Computed values

According to HSE06, SrCuSn3 (I4mm) has a theoretical band gap of 0.00 eV.
At the HSE06 level, BaSiCl6 (Fm-3m) shows a theoretical band gap of 4.34 eV.
According to HSE06, SrNiCuSi (P-6m2) has a theoretical band gap of 0.00 eV.
At the rSCAN level, ZrPtAl (P-62m) (remark: doubtful: it relaxed to a cell whose proportions differ from the given one's by over 8%) shows a theoretical band gap of 0.00 eV.
According to rVV10, PtS2Cl2 (C2/m) (+1.6% uniaxial strain along [010]) has a theoretical band gap of 0.61 eV.
At the PBEsol+D3(BJ) level, cuprite (cuprous oxide) (-3% uniaxial strain along [110]) shows a theoretical band gap of 0.47 eV. Measurements on unstrained Cu2O (Pn-3m) find a band gap of 2.1 eV (298 K).
At the HSEsol+SOC level, AlNb2C2 (Immm) (on the lattice of ZrNb2C2) shows a theoretical band gap of 0.00 eV.
At the HSE06 level, PbZn2Te3 (Imm2) shows a theoretical band gap of 1.54 eV.
According to HSE06, V4N3 (I4/mmm) (on the lattice of Nb4N3) has a theoretical band gap of 0.00 eV.
At the optB88-vdW level, SrZrGe2O7 (C2) shows a theoretical band gap of 3.99 eV.
According to HSE06, CoNiCu4 (P4/mmm) has a theoretical band gap of 0.00 eV.
At the QSGW level, ZnAl2SiN4 (Pm) shows a theoretical band gap of 5.11 eV.
According to HSE06, Zr5TaAu2 (P-4m2) has a theoretical band gap of 0.00 eV.
At the HISS level, InGa2BAs4 (R3m) (-2.4% biaxial strain in the (0001) plane, other dimensions held) (remark: doubtful) shows a theoretical band gap of 0.54 eV.
At the HSE06 level, Ru2GeGa (P4/mmm) shows a theoretical band gap of 0.00 eV.
At the LAK level, Sb5AlN3P3 (P3m1) (on the lattice of In5AlN3P3) shows a theoretical band gap of 0.00 eV.